Computed values

crystal & space group & case & functional & result & measured \\
\hline
TiCu2Ag & P4mm & - & MS2 & average DOS within approximately ±0.2 eV of the Fermi level 0.783 states/eV per atom; mean Fermi velocity ⟨vF⟩ 3.721 10⁵ m/s & - \\
SrNbNO2 & Ima2 & - & DFT-r2SCAN & enthalpy of formation -2.55 eV/atom & - \\
SnPb3S2Se2 & Cm & - & DFT-PBEsol & shear modulus (VRH average) 30.82 GPa; VRH Young's modulus 77.96 GPa; frequency of the highest optical mode at Γ in the computed cell 201.7 cm^-1; mixing energy relative to Pb2SSe and Sn2SSe in the C2/m structure 3.061 meV per atom; VRH Poisson's ratio 0.265; isotropic aggregate VP 3.575 km s⁻¹ & - \\
Mn3ZnC & Pm-3m & +2.4% biaxial strain parallel to (110) & DFT-r2SCAN & average DOS within approximately ±0.2 eV of the Fermi level 0.388 states/eV per atom; DOS spin polarization near EF -10.29 %; highest spin magnetic moment among all atomic sites 3.335 Bohr magnetons; average in-plane stress (tensile positive) 5.925 GPa & unstrained Mn3ZnC (cubic, Pm-3m): ordered moment = 1.6 μB (for Mn, ferromagnetic cubic phase, between 233 K and 380 K) \\
Mg3SnSe4 & I-42m & - & DFT-PBEsol & theoretical minimum direct energy gap 1.715 eV & - \\
MgCdHgTe3 & P3m1 & - & PET-OMat-S (machine-learned potential) & shear modulus (VRH average) 12.71 GPa; VRH Young's modulus 33.91 GPa; elastic stiffness constant C11 55.51 GPa; elastic stiffness constant C12 26.16 GPa; elastic stiffness constant C13 21.69 GPa; elastic stiffness constant C33 56.80 GPa & - \\
ZrAuCuAl & F-43m & on the lattice of ZrNiCuAl & rSCAN & theoretical E_gap 0.00 eV & - \\
rock-salt NbC & Fm-3m & +5.4% shear strain between [110] and [001] & DFT-r2SCAN & average DOS within approximately ±0.2 eV of the Fermi level 0.355 states/eV per atom; mean Fermi velocity ⟨vF⟩ 8.247 10⁵ m/s; energy relative to the unstrained structure 18.31 meV per atom; stress in shear 9.794 GPa & - \\
ZrHf3Al2C2 & P3m1 & lattice fixed to that of ZrNb3Al2C2 & DFT-HSE06 & theoretical E_gap 0.00 eV & - \\
strontium gallate & Fd-3m & - & DFT-PBEsol & minimum optical phonon frequency ω_min at the Γ point (imaginary modes negative) 130.4 cm^-1; average electronic part of the relative permittivity 4.169; static refractive index n(0) averaged over directions 2.042; refractive index difference ne − no 0.000 & - \\
Mo2AlC & R-3m & - & DFT-r2SCAN & volumetric mass density 7.173 g/cm^3; mean nearest-neighbour distance 2.291 angstrom; lattice parameter a 2.975 angstrom; lattice parameter c 20.92 angstrom; mean distance d_avg of the 3 nearest atoms from the Mo site 2.107 angstrom & - \\
MgZnS2 & P3m1 & uniaxial [1-100] strain of +2% & vdW-DF-cx & energy relative to the unstrained structure 1.653 meV per atom; uniaxial stress (tension positive) 1.309 GPa & - \\